At the spin-polarised G₀W₀@r²SCAN (with PBEsol+U's spin-orbit coupling added) level, V2HfO6 (C2/m) (start: r²SCAN) shows a band gap by G0W0 from r2SCAN with spin-orbit coupling of 1.98 eV, a splitting of the conduction edge between the spins by G0W0 from r2SCAN with spin-orbit coupling of 0.00 eV and a margin from the conduction edge up to the lowest empty d level by G0W0 from r2SCAN with spin-orbit coupling of 0.00 eV.

At the spin-polarised G₀W₀@r²SCAN (with r²SCAN+U's spin-orbit coupling added) level, SnNiF4 (P-1) (start: r²SCAN) shows a band gap by G0W0 from r2SCAN with spin-orbit coupling of 5.86 eV, a splitting of the conduction edge between the spins by G0W0 from r2SCAN with spin-orbit coupling of 0.00 eV and a margin from the conduction edge up to the lowest empty d level by G0W0 from r2SCAN with spin-orbit coupling of 0.21 eV.

At the spin-polarised G₀W₀@r²SCAN (with r²SCAN+U's spin-orbit coupling added) level, CoAs2O6 (P-31m) (start: r²SCAN) shows a band gap by G0W0 from r2SCAN with spin-orbit coupling of 3.87 eV, a splitting of the conduction edge between the spins by G0W0 from r2SCAN with spin-orbit coupling of 0.00 eV and a margin from the conduction edge up to the lowest empty d level by G0W0 from r2SCAN with spin-orbit coupling of 0.00 eV.

At the spin-polarised G₀W₀@r²SCAN (with r²SCAN+U's spin-orbit coupling added) level, orthorhombic yttrium orthochromite (start: r²SCAN) shows a band gap by G0W0 from r2SCAN with spin-orbit coupling of 3.85 eV, a splitting of the conduction edge between the spins by G0W0 from r2SCAN with spin-orbit coupling of 0.00 eV and a margin from the conduction edge up to the lowest empty d level by G0W0 from r2SCAN with spin-orbit coupling of 0.00 eV.